Computed values

According to r2SCAN, CuV4O11 (Cm, monoclinic) has a V–O nearest-neighbor distance of 1.62 Å and a Cu–O nearest-neighbor distance of 1.85 Å.